Task: estimate the r2SCAN+rVV10 result for the etch step (*O)2Si(OH)2 + HF(g) + HF(g) → (*O)2SiF(OH) + HF(g) + H2O(g) (HF replacing OH, with a second HF as the proton's relay) on silanol-terminated alpha-quartz SiO2 (0001) surface, 9.7 OH nm⁻², all geminal (A = 1.44 nm² per surface cell).
Answer: zero-point correction to the activation barrier (from the adsorbed state) -0.04 eV and zero-point correction to the co-adsorption energy of both molecules before reaction 0.17 eV